DFT results

| Compound | Symmetry | Case | experimental value | Method | Calculated smallest direct gap [eV] |
|---|---|---|---|---|---|
| zirconium(IV) bromide | P2/c, no. 13 | - | - | HSE06@PBE | 4.209 |
| indium gallium nitride InGa2N3 | Cm, no. 8 | (100) plane strained biaxially by -1% | - | PBE0@PBE | 2.264 |
| anti-K2NiF4-type Ca4As2O | - | -1% [001] uniaxial strain | - | PBE+D3 | 1.448 |
| potassium zinc arsenide KZnAs | P6_3/mmc, no. 194 | - | - | HSEsol | 1.151 |
| K5AgTe3 | P-62m | - | - | HSE06@PBE | 1.889 |
| Cd2Zn6S7Se | P3m1, no. 156 | (0001) plane strained biaxially by +1.6% | - | DFT-PBEsol | 1.317 |
| brookite titanium(IV) oxide | - | - | band gap 3.0 eV (brookite) | HSEsol | 3.748 |
| hafnium zirconate | Pmmn, no. 59 | +0.5% [100] uniaxial strain | - | DFT-PBE | 4.180 |